Calculated properties

With hybrid DFT (HSE06), we obtain for Sr₄I₅F₃ in P6̄2m, hexagonal a computed least direct gap of 4.31 eV.

With r2SCAN+rVV10, we obtain for CaCoSi in P4/nmm, tetragonal a net moment of 0.00 μB per atom.